First-principles data

Task: estimate the RPBE result for a Sb adatom on Co(0001) (remark: not checked against measurements).
Answer: adatom adsorption energy, E_ads = E(slab+atom) − E(slab) − E(atom) -3.253 eV

Task: estimate the r2SCAN+rVV10 result for a lone molybdenum adatom on a pseudomorphic W monolayer film on Ru(0001) (remark: this method missed its lab check on metal adatoms; the added element's arrangement is assumed).
Answer: adatom adsorption energy, E_ads = E(slab+atom) − E(slab) − E(atom) -5.324 eV

Task: estimate the RPBE result for a B adatom on Cu(111) (remark: not checked against measurements).
Answer: adatom adsorption energy, E_ads = E(slab+atom) − E(slab) − E(atom) -3.822 eV

Task: estimate the r2SCAN+rVV10 result for a single Ru adatom on clean TiC(100) (remark: this method missed its lab check on metal adatoms).
Answer: adatom adsorption energy, E_ads = E(slab+atom) − E(slab) − E(atom) -4.234 eV

Task: estimate the GGA-PBEsol result for a single Ir adatom on one layer of pseudomorphic Cu on Ir(111) (remark: the same calculation in r2SCAN+rVV10 missed its lab check on metal adatoms; the added element's arrangement is assumed).
Answer: adatom adsorption energy, E_ads = E(slab+atom) − E(slab) − E(atom) -5.329 eV

Q: What does r2SCAN+rVV10 give for a single Ru adatom on two layers of pseudomorphic Ta on W(110) (remark: this method missed its lab check on metal adatoms; the added element's arrangement is assumed)?
A: The adatom adsorption energy, E_ads = E(slab+atom) − E(slab) − E(atom) is -6.639 eV.

Task: estimate the rev-vdW-DF2 result for a single Cu adatom on monolayer MoS2 under 1.5% of biaxial tension (remark: the same calculation in r2SCAN+rVV10 missed its lab check on metal adatoms).
Answer: adatom adsorption energy, E_ads = E(slab+atom) − E(slab) − E(atom) -1.451 eV

Task: estimate the GGA-PBEsol result for a single adsorbed Mo atom on Mo(110) surface-alloyed with W to 25% of the top layer (remark: the same calculation in r2SCAN+rVV10 missed its lab check on metal adatoms; the added element's arrangement is assumed).
Answer: adatom adsorption energy, E_ads = E(slab+atom) − E(slab) − E(atom) -5.962 eV

Q: What does GGA-PBEsol give for a Hf adatom on Ta(110) (remark: the same calculation in r2SCAN+rVV10 missed its lab check on metal adatoms)?
A: The adatom adsorption energy, E_ads = E(slab+atom) − E(slab) − E(atom) is -6.441 eV.

Task: estimate the RPBE result for an isolated Cl adatom on the clean, Ti-terminated TiN(111) surface (remark: not checked against measurements; the program warned about an electronic state; the slab's magnetism may be an artefact).
Answer: adatom adsorption energy, E_ads = E(slab+atom) − E(slab) − E(atom) -4.737 eV

Q: What does rev-vdW-DF2 give for one Mg adatom on pristine θ-TaN(0001) with Ta termination (remark: the same calculation in r2SCAN+rVV10 missed its lab check on metal adatoms)?
A: The adatom adsorption energy, E_ads = E(slab+atom) − E(slab) − E(atom) is -2.121 eV.

Task: estimate the r2SCAN+rVV10 result for a single adsorbed Rh atom on Rh(111) surface-alloyed with Cu to 25% of the top layer (remark: this method missed its lab check on metal adatoms; the program warned about an electronic state; the slab's magnetism may be an artefact; the added element's arrangement is assumed).
Answer: adatom adsorption energy, E_ads = E(slab+atom) − E(slab) − E(atom) -4.158 eV

Task: estimate the GGA-PBEsol result for a single Ni adatom on Al(111) (remark: the same calculation in r2SCAN+rVV10 missed its lab check on metal adatoms).
Answer: adatom adsorption energy, E_ads = E(slab+atom) − E(slab) − E(atom) -4.683 eV